Calculated properties

A substitutional cadmium impurity at the magnesium site in tetragonal CaMgLaAg intermetallic (space group P4mm, No. 99) (on 1 of 8 sublattice sites) was studied in WC, where its density of electronic states g(E) within roughly 0.4 eV on either side of the Fermi level equals 0.863 states/eV per atom.
A neutral missing aluminum atom (next to 8 Al and 4 Ti) in HfGa2-type TiAl₂ (24 atoms per supercell) was studied in DFT (r2SCAN), where its density of electronic states g(E) within roughly 0.4 eV on either side of the Fermi level equals 0.461 states/eV per atom.
Within DFT (PBEsol), a substitutional zinc impurity at the bismuth site (3-fold site) in rhombohedral CaBi₂TiO₆ (calcium bismuth titanium oxide) (space group R3, No. 146) (on 1 of 6 sublattice sites) (remark: doubtful: the moment doesn't fit the electron count, so bands are partly filled on this k-mesh) is found to have a net μ_spin per cell of 0.875 Bohr magnetons and a largest single-site spin moment (m_max) of 0.165 Bohr magnetons.
Within hybrid DFT (HSE06), a neutral silicon-on-zinc antisite (4-fold site) in tetragonal Sr₂Zn₃Al₄Si (strontium zinc aluminum silicide) (space group P-4m2, No. 115) (30 atoms per supercell) is found to have a density of electronic states g(E) within roughly 0.4 eV on either side of the Fermi level of 0.262 states/eV per atom.
Within hybrid DFT (HSE06), the (110) surface of LaYNiCu (space group F-43m) (4.9 Å film) is found to have a vacuum work function of 2.6 eV.
monoclinic Hf₄Mo₃ intermetallic (space group C2/m, No. 12) was studied in DFT (PBEsol), where its V/N equals 18 Å³ per atom.
Within DFT (r2SCAN), a substitutional tantalum impurity at the uranium site in cubic Cs₂UBr₆ (cesium uranium bromide) (space group Fm-3m, No. 225) (on 1 of 4 sublattice sites) (remark: doubtful: it includes the strain energy of another functional's geometry) is found to have a ΔE_sub of 3.0 eV.
The (11-20) surface of Zr4AsN2S (space group P-6m2) (6.8 Å film) was studied in hybrid DFT (HSE06), where its vacuum work function equals 3.3 eV.